Calculated properties

BaSrSn6 (R-3m) by r²SCAN => ε_2 at 3 eV excluding the intraband (Drude) term 11, ε_2 at 5 eV excluding the intraband (Drude) term 5.3
Pt2RhGa (P4/mmm) by r²SCAN => atomic volume 15 Å3/atom
Ca2IrPtGe4 (Amm2) by r²SCAN => N(E_F) with SOC 0.36 per eV per atom
Ba2Fe3F10 (P2_1/c) by r2SCAN+U => E_f -3.2 eV per atom